Computed values

Compound; Symmetry; System; Method; Remark; Result
bare Mo(110); -; "reaction MoCl5 → MoCl4* + Cl* at a full inhibitor layer of isopropanol (bound by iPrOH → C3H7O* + ½ H2; 3.9 per nm²), 1.54 nm² cell"; r²SCAN+rVV10; "other bonds change too; the inhibitors move aside, over an unknown barrier"; Bader charge of the reacting Cl atom at the transition state -0.64 e
5-layer stack of WS2 in AbA BcB CbC AcA CbC stacking; -; sites labeled bottom to top, uppercase for anions and lowercase for cations; optB86b-vdW; not checked against measurements; "lattice constant (fixed at the lone layer's) 3.168 Å; interlayer binding energy (per interface) 25.18 meV/Å²; electrostatic potential step (vacuum above minus below) -57.3 mV; out-of-plane 2D polarization (positive upward) -0.507 pC/m"
aqueous cleavage of the Zn-O bond of Zn(OH)(H2O)2-OZn(OH)(H2O)2 (a cluster model of an oxide of In, Ga, Zn or Sn, such as IGZO or ITO) by HO2⁻ (keeping its O-O bond); -; explicit solvation by 3 further H2O, 1 mol dm⁻³ etchant, mechanism in which the metal first coordinates the new ligand; LC-ωPBE-D3(BJ)/SMD//B3LYP-D4; "this method missed its lab check; includes the metal's uptake of water; the metal may hold too few waters; forms with a further bridge, which can be much lower, were left out"; "Gibbs energy of the reactant complex relative to the separated reactants (25 °C) -24.1 kJ/mol; Gibbs energy of the first transition state relative to the separated reactants (Zn-O forms and H transfer, 25 °C) -15.9 kJ/mol; Gibbs energy of the intermediate relative to the separated reactants (with the bond whole and a new group other than water on the metal, 25 °C) -24.9 kJ/mol; Gibbs energy of the second transition state relative to the separated reactants (Zn-O breaks, 25 °C) -0.6 kJ/mol; Gibbs energy of the product complex relative to the separated reactants (25 °C) -12.2 kJ/mol"
the aqueous cleavage of the Si-O bond of Si(OSiH3)(OH)2-OSiH3 (a cluster model of SiO2) by water (helped by F⁻); -; 3 further explicit waters, etchant at 1 mol/L, associative path; ωB97M-V/SMD//B3LYP-D4; this method missed its lab check; "Gibbs energy of the third intermediate relative to the separated reactants (adduct, 25 °C) 65.0 kJ/mol; Gibbs energy of the fourth transition state relative to the separated reactants (Si-O breaks, 25 °C) 68.7 kJ/mol; Gibbs energy of the product complex relative to the separated reactants (25 °C) 20.3 kJ/mol"
amorphous InGaZnO4; -; "In atom (bonded to 6 O; to 5 O without the defect; 3.71 Å from the defect) at an O vacancy (charge +2; the missing O was bonded to 2 Ga and 1 Zn; nearest metals Ga at 2.1 Å, Zn at 2.2 Å, Ga at 2.6 Å, Zn at 3.0 Å and In at 3.2 Å)"; r²SCAN; "such values missed their lab check, which had only other elements; a learned potential made the glass"; "quadrupole coupling C_Q of ¹¹⁵In 265 MHz; field-gradient asymmetry η 0.87"
Ti3O; P312; r2SCAN structure; LAK; -; "ballistic conductance per area (across the (0001) plane) 0.246 ×10¹⁵ S/m²; ballistic conductance per area (across the (10-10) plane) 0.180 ×10¹⁵ S/m²; ballistic conductance per area (across the (11-20) plane) 0.184 ×10¹⁵ S/m²; ballistic conductance per area (across the (10-11) plane) 0.195 ×10¹⁵ S/m²"
amorphous-phase Ti72Si18N10; -; melt-and-quench method; r²SCAN on PBEsol geometries; a learned potential made the glass; density of states at the Fermi level 0.86 states/(eV atom)
wurtzite ZnO with Be on 33.3% of the cation sites; -; stress-free, one quasi-random Zn32Be16O48 cell, uniform polarization reversal through the layered hexagonal structure; HSE06 on r²SCAN+rVV10 geometries; not checked against measurements; switching barrier 203.3 meV per formula unit
gas-phase reaction InH3 + NH3 → InH2(NH2) + H2; -; -; transition-state theory on ωB97M(2)//PBE0-D3(BJ); "not checked against measurements; the barrier from the reactants' complex may be much higher"; "log10 of the rate per molecule in s⁻¹ under 100 Pa of the co-reactant (200 °C) -5.1; log10 of the rate per molecule in s⁻¹ under 100 Pa of the co-reactant (300 °C) -3.6; log10 of the rate per molecule in s⁻¹ under 100 Pa of the co-reactant (400 °C) -2.5"
amorphous InGaZnO_x (In/Ga/Zn molar ratio 2/1/1); -; O atom (bonded to 1 In, 1 Ga and 1 Zn at 1.84 to 2.15 Å), defect-free quenched configuration #4; r²SCAN; "such values missed their lab check; a learned potential made the glass"; "quadrupole coupling C_Q of ¹⁷O 5.14 MHz; field-gradient asymmetry η 0.49"
Al-doped, O-deficient anatase TiO2 (2 Al_Ti + 1 V_O in 16 f.u.); -; stress-free, lowest-energy arrangement identified; r²SCAN+rVV10; "this method missed its lab check; these methods wrongly put other TiO2 phases below rutile"; energy relative to the rutile phase 30.5 meV per formula unit
a 6-layer stack of BN in Ab Bc Ca Ab Bc Ca stacking; -; sites lettered from the bottom, anions in capitals; rev-vdW-DF2; not checked against measurements; "valence band maximum relative to the vacuum above -5.339 eV; conduction band minimum relative to the vacuum above -1.607 eV"
β-Ga2O3; C2/m; Zr migration by the vacancy mechanism, path: the lowest for long-range travel along one line, on Ga's site, paired with a vacancy of Ga, charge -2; PBEsol; "depends on the cell's size; a rival form or path lies close; not checked against measurements"; "lowest principal value of the saddle's elastic dipole less the ground state's orientation average (positive if it expands the crystal) -7.0 eV; middle principal value of the saddle's elastic dipole less the ground state's orientation average (positive if it expands the crystal) -1.5 eV; highest principal value of the saddle's elastic dipole less the ground state's orientation average (positive if it expands the crystal) 15.1 eV"
gaseous La(iPrCp)2; -; name: bis(isopropylcyclopentadienyl)lanthanum; ωB97M-V//ωB97X-D3(BJ); "a ground state's spin is unsure; spin-contaminated; not a one-electron transition, so may not be a spectrum's first strong band"; change in the anion's energy on relaxing from the neutral's geometry -0.10 eV
dissociative electron attachment to gas-phase CClBr3 yielding Cl⁻ and CBr3; -; -; ωB97M-V//ωB97X-D3(BJ); not checked against measurements; thermochemical threshold energy at 0 K -0.64 eV
hydrogen-terminated silicon (111) surface with a single hydrogen atom on every outermost silicon atom; -; ordered monolayer of the alkene C20H40 (Si-H* + R-CH=CH2 → Si-CH2CH2R*, R = octadecyl), surface density 5.21 molecules per nm², 2 in each cell; BEEF-vdW on rev-vdW-DF2 geometries; "this kind of calculation missed its lab check; such changes were mostly too negative"; change in work function on coating (the step in the vacuum level, with no band bending) -0.93 eV
monoclinic ZrO2; -; F_O–F_i center, most stable configuration of each charge state; DD-r²SCAN; not checked against measurements; "relaxation volume (charge 0) 0.0 Å³; slope of the formation energy with tensile biaxial strain in the (001) plane (charge 0) 42 meV/%; slope of the formation energy with tensile strain under uniaxial stress along [100] (charge 0) 46 meV/%"
hydroxylated α-Al2O3(1-102), with 4.1 terminal OH and 4.1 bridging OH per nm²; -; reaction O-H* + SiMe3(NMe2) → O-SiMe3* + HNMe2 (first ligand exchange), in-plane supercell area 1.22 nm²; r²SCAN+rVV10; "not checked against measurements; other bonds change too"; "adsorption energy before reaction (negative if bound) -0.86 eV; reaction energy (from the separated reactants to the separated products) -1.02 eV; reaction energy (from the separated reactants to the adsorbed products, before desorption) -1.60 eV; desorption energy of the gaseous product 0.59 eV"
H-passivated AlN(000-1); -; reaction H* + H* → H2(g) (recombinative desorption) at two neighbouring top atoms (N-H and N-H), H adatoms at 0.75 per surface atom, 1.00 nm² cell; transition-state theory on RPBE//r²SCAN+rVV10; "r2SCAN+rVV10 missed its lab check on barriers; a spin crossing wasn't calculated; its electronic state is in doubt; the path was followed in a higher electronic state"; "log10 of the rate constant of crossing the barrier in s⁻¹ (1100 °C) -3.4; log10 of the rate constant of crossing the barrier in s⁻¹ (1350 °C) -0.5; log10 of the rate constant of crossing the barrier in s⁻¹ (1600 °C) 1.5"
ScI* -> Sc* + I* on Al3Sc(111) terminated by both Al and Sc; -; -; harmonic transition-state theory on rev-vdW-DF2; "this method missed its lab check on barriers; no saddle was found on the path"; "log10 of the forward rate constant in s⁻¹ (200 °C) 3.9; log10 of the forward rate constant in s⁻¹ (300 °C) 5.6; log10 of the forward rate constant in s⁻¹ (400 °C) 6.8; log10 of the backward rate constant in s⁻¹ (300 °C, per site at unit coverages) 12.8"
acid–base equilibrium [In(C2H3O2)(H2O)5]²⁺ ⇌ H⁺ + [In(C2H3O2)(OH)(H2O)4]⁺ in aqueous medium; -; ligand, in any protonation state: acetate; ωB97M-V/SMD//B3LYP-D4 with no outer waters and a literature proton hydration energy; "this method missed its lab check; the method's mean absolute error on like measurements is 4.1 log units"; "pKa at 25 °C 0.1; standard Gibbs energy of reaction at 25 °C 0.4 kJ/mol"
H2 adsorbed on Ru(0001) precovered with 2.9 tmm per nm²; -; 1.02 nm² cell, tmm: trimethylenemethane; rev-vdW-DF2; "this method missed its lab check on clean surfaces; an adsorbed state may be short-lived; it may split as it lands"; change in adsorption energy from the clean surface (positive if weaker) 0.25 eV
bare tungsten(110); -; "reaction [C2H5S]* + HfCl4 → Cl* + [C2H5S]HfCl3* at a full inhibitor layer of diethyl sulfide (bound by Et2S → C2H5S* + C2H5*; 2.7 per nm²), in-plane cell area 1.48 nm²"; r²SCAN+rVV10; an unconfirmed saddle; "Bader charge of the reacting W atom at the transition state 0.16 e; Bader charge of the reacting S atom at the transition state -0.68 e; Bader charge of the reacting Hf atom at the transition state 2.13 e; Bader charge of the reacting Cl atom at the transition state -0.66 e"
fluorinated monoclinic HfO2(-111), with 18.3 F per nm²; -; ligand transfer F* + BBr3 → Br* + BFBr2, which hands Br to a top Hf atom (originally bonded to 5 F and 3 O), 1.31 nm² cell; RPBE//r²SCAN+rVV10; "not checked against measurements; the starting site has a lower form; the surface is metastable, as it has a lower form"; "adsorption energy before reaction (negative if bound) 0.30 eV; reaction energy (from the separated reactants to the separated products, in the surface's lowest form found) 0.03 eV"
WCl6 + SiH2I2 → WCl5I + SiH2ClI (gas-phase ligand exchange); -; -; PW6B95-D3(BJ)//ωB97X-D3(BJ); not checked against measurements; reaction enthalpy at 298 K -7.2 kJ/mol
amorphous In-Ga oxide (In:Ga = 2:1); -; metal with the most spin at an O vacancy (charge +1); r²SCAN; "not checked against measurements; a learned potential made the glass; this method's Ga and In couplings were 30 to 70% too small in two measured radicals; the isotropic part lacks core polarization; such forms are almost never the stable ones; most sites may ionize in a larger cell"; "isotropic ⁶⁹Ga hyperfine coupling (mean over 6 sites where that is Ga) 1733 MHz; isotropic ⁶⁹Ga hyperfine coupling (lowest of 6 sites where that is Ga) 1161 MHz; isotropic ⁶⁹Ga hyperfine coupling (highest of 6 sites where that is Ga) 2562 MHz; scatter (1σ) of the isotropic ⁶⁹Ga hyperfine coupling (over 6 sites where that is Ga) 546 MHz"
amorphous InGaZnO_x (In/Ga/Zn molar ratio 1/1/2); -; "O atom (bonded to 1 Ga and 2 Zn; 3.35 Å from the defect) at an O vacancy holding one H (charge -1; as H on metal; the missing O was bonded to 1 In, 1 Ga and 2 Zn; nearest metals Zn at 1.9 Å, Zn at 1.9 Å, In at 2.5 Å, Ga at 2.9 Å and In at 3.4 Å)"; r²SCAN; "such values missed their lab check; a learned potential made the glass; it may ionize in a larger cell; metals trap two of the electrons, and in HSE06 such forms are almost never as stable as charge +1; includes a lasting rearrangement of the glass"; "quadrupole coupling C_Q of ¹⁷O -3.08 MHz; field-gradient asymmetry η 0.56"
amorphous SiO2 with a surface OH density of 4.1 nm⁻²; -; "C atom (in C2H5S; bonded to 3 H and C) of the adsorbed product of the step OH* + EtSH → SEt* + H2O, at a coverage of 0.69/nm²"; r²SCAN ΔSCF on r²SCAN+rVV10 geometries; "its lab check passed, but had no case like this; one small patch, and a learned potential made the glass; the surface is metastable, as it has a lower form; the product may have lower forms"; core-level C 1s binding energy (from the vacuum level of the adsorbate-free surface, calibrated to one measured line) 290.40 eV
the reaction Rh(CH2CHCH2)2(CH2CHCH)* → Rh(CH2CHCH2)2* + CH2CHCH* on Al/Rh-terminated RhAl(110); -; -; r²SCAN+rVV10//rev-vdW-DF2; the same calculation in rev-vdW-DF2 missed its lab check; activation barrier from the adsorbed reactant 0.36 eV
W on Mo's site beside a vacancy of S in free-standing monolayer 2H-MoS2; -; -; rev-vdW-DF2; such values missed their lab check; "transition level above valence band (0/-1) 1.62 eV; transition level below conduction band (0/-1) 0.10 eV; transition level relative to the vacuum level (0/-1) -4.54 eV"
Te segregated at the Σ5 (210)[001] symmetric tilt grain boundary in fcc Cu; -; Cu substitutional site, 1.1 Å off the boundary plane, 1 solute/0.86 nm²; r²SCAN; this method missed its lab check; segregation energy from a substitutional site in bulk Cu (negative if bound) -0.87 eV
amorphous In-Ga-Zn oxide (In:Ga:Zn = 5:1:3); -; "In atom (bonded to 5 O; 3.16 Å from the defect) at interstitial H (charge -1; as a hydroxyl; nearest metals Zn at 2.6 Å, In at 2.6 Å, Zn at 3.0 Å, In at 3.0 Å and In at 3.2 Å)"; HSE06 on r²SCAN geometries; "such values missed their lab check, which had only other elements; a learned potential made the glass; it may ionize in a larger cell; metals trap two of the electrons, and in HSE06 such forms are almost never as stable as charge +1; includes a lasting rearrangement of the glass"; quadrupole coupling C_Q of ¹¹⁵In -186 MHz